Calculated properties

With DFT (PBEsol), we obtain for BaCCd2Se in #156 (biaxially strained by +2% in the (0001) plane) a volume of 23.7 Å³ per atom.